formula & symmetry & system & method & result \\
\hline
ordered GaP$_{0.5}$Sb$_{0.5}$ & P$\bar{4}$m2 & under biaxial strain of +1% in the (001) plane & DFT-PBEsol & a-axis lattice constant 4.119 Å; c-axis lattice parameter 5.742 Å; D$_{calc}$ 4.980 g cm⁻³; average nearest-neighbor distance 2.470 Å; shortest center-to-vertex distance in the Ga coordination polyhedron 2.427 Å; distance from gallium to the furthest atom in its first coordination sphere 2.600 Å \\
MgInAlO$_{4}$ & R3m & +1% [1$\bar{1}$00] uniaxial strain & DFT (r2SCAN) & mean atomic volume 11.2 A^3/atom \\